Computed values

[ωB97M-V/SMD//B3LYP-D4 with no outer waters] [VOCl2(H2O)3]⁰(aq), spin-1/2, in a distorted octahedral environment: V IAO atomic charge = 1.27 e, average net charge per Cl ligand from IAO population analysis = -0.62 e, mean net charge per inner-sphere water molecule in the intrinsic atomic orbital basis = 0.15 e, IAO charge on the oxo ligand = -0.49 e, IAO charge on the most positive H = 0.440 e, net spin population (α − β) on V = 1.14
[ωB97M-V/SMD//B3LYP-D4 with no outer waters] aqueous [VO(OH)3(H2O)]⁻ ion, distorted trigonal bipyramidal, doublet: V IAO atomic charge = 1.42 e, mean IAO fragment charge per hydroxido ligand = -0.59 e, IAO charge on the oxo ligand = -0.77 e, IAO fragment charge of coordinated H2O = 0.13 e, IAO charge on the most positive H = 0.429 e, net spin population (α − β) on V = 1.08
[ωB97M-V/SMD//B3LYP-D4 with no outer waters] [VO(O2)(OH)(H2O)3]⁰(aq), distorted pentagonal bipyramidal, singlet, ligand bound by 2 O; ligand, in any protonation state: peroxide: V IAO atomic charge = 1.41 e, IAO charge on the O2 ligand = -0.85 e, IAO charge on the oxo ligand = -0.49 e, net charge of the coordinated OH group in the intrinsic atomic orbital basis = -0.50 e, mean net charge per inner-sphere water molecule in the intrinsic atomic orbital basis = 0.14 e, IAO charge on the most positive H = 0.434 e
[ωB97M-V/SMD//B3LYP-D4 with no outer waters] aqueous [VO2(C2H4NO2)(OH)]⁻ ion, distorted trigonal bipyramidal, singlet, ligand bound by 1 amine N and 1 carboxyl O; ligand, in any protonation state: glycinate: V IAO atomic charge = 1.39 e, intrinsic atomic orbital charge on the glycinate ligand = -0.49 e, net charge of the coordinated OH group in the intrinsic atomic orbital basis = -0.50 e, mean IAO charge per oxido ligand = -0.70 e, IAO charge on the most positive H = 0.387 e